First-principles data

compound	space group	theory	mean electron effective mass [m_e]
In2Ga2AsP2Sb	P2, #3	HSE06	0.06
strontium aluminum oxide SrAl2O4	Ama2, #40	HSE06	0.44